compound & case & theory & remark & ionisation energy [eV] \\
\hline
ordered BiSbSe$_{0.5}$S$_{1.5}$Te & two-dimensional crystal & GGA-PBE & doubtful & 5.77 \\